Simulation summary

Q: What does r2SCAN+rVV10 give for Ca₂BiF [P2₁/c, no. 14]?
A: The volume is 25.9 Å³/atom.

Task: estimate the r2SCAN+rVV10 result for BaCuN [I4/mmm].
Answer: formation energy -0.51 eV/atom

Q: What does r2SCAN give for NaSrAlTeO₆ [I4̄, no. 82]?
A: The volume is 11.1 Å³/atom.

Q: What does PET-MAD, by classical dynamics give for CsCl-type CsH [Pm3̄m, no. 221] (element: H, temperature: 600, vacancies: 2)?
A: The log10 of H's tracer diffusion coefficient (or its upper limit) at 600 K with 2% of its sites empty, in dynamics under a universal potential is -5.58 cm²/s and the log10 of H's ionic conductivity (or its upper limit) at 600 K with 2% of its sites empty, in dynamics under a universal potential is -0.70 S/cm.

Q: What does HSE06 give for LiSiBO₄ [I4̄, no. 82]?
A: The theoretical band gap is 8.59 eV.

Q: What does a learned potential, on slabs that it relaxed and DFT didn't give for Mo₄As [P4/nmm, no. 129]?
A: The mean surface energy of the equilibrium shape, from slabs that a learned potential relaxed and DFT didn't is 1.32 J/m², the share of the equilibrium shape on its main form of face, from slabs that a learned potential relaxed and DFT didn't is 64 %, the flatness of the equilibrium shape, from slabs that a learned potential relaxed and DFT didn't is 3.35, the elongation of the equilibrium shape, from slabs that a learned potential relaxed and DFT didn't is 1 and the sphericity of the equilibrium shape, from slabs that a learned potential relaxed and DFT didn't is 0.72.

Q: What does PBE give for the (101) surface of B19 WIr [Pmma]?
A: The work function is 4.55 eV.

Q: What does r2SCAN give for LiPtInGa [F4̄3m, no. 216]?
A: The magnetic moment is 0.00 μB/atom.

Q: What does r2SCAN, with faces that a learned potential relaxed and DFT didn't give for AgHg [P3̄m1, no. 164] (face: (0 0 1))?
A: The formation energy of a 5 nm particle, from slabs that a learned potential relaxed and DFT didn't is 0.177 eV per atom.

Q: What does band alignment in G0W0 (on r2SCAN's bands) give for the (001) surface of tetragonal BiOCl [P4/nmm]?
A: The ionisation energy by G0W0 is 8.72 eV and the electron affinity by G0W0 at the most stable face is 4.70 eV.

Q: What does r2SCAN give for La3BiO4I4 [P4mm]?
A: The formation energy is -2.57 eV/atom.

Q: What does our DFT code (r2SCAN) give for zinc-doped GaAs with a dopant concentration of 10^17.65 cm⁻³, grown at 800 °C and anion share 0.7 (remark: in holes, at the solubility limit)?
A: The log10 of the doping limit per cm³ is 20.67.

Task: estimate the r2SCAN result for CoNiSi₄ [P4/mmm, no. 123] (treated as non-magnetic).
Answer: density 5.04 g/cm³, cohesive energy 5.10 eV/atom and states at Fermi level 0.17 per eV per atom

Q: What does PBEsol give for Th₃Ir₃Sn₂Ge [Amm2, no. 38]?
A: The formation energy is -0.90 eV/atom.

Task: estimate the r2SCAN result for CoPtGa₃ [P3m1, no. 156].
Answer: density 10.39 g/cm³, energy above competing phases 69 meV/atom, cohesive energy 4.17 eV/atom and states at Fermi level 0.45 per eV per atom

Q: What does VASP (PBEsol with hybrid band edges) give for 1000 °C-grown GaAs + 5% GaP alloy (anion share 0.7, Ge dopant at 10^17.9 atoms/cm³)?
A: The log10 of the holes per cm³ is 16.77, the acceptor level is 0.0406 eV and the supersaturation is -0.643 eV.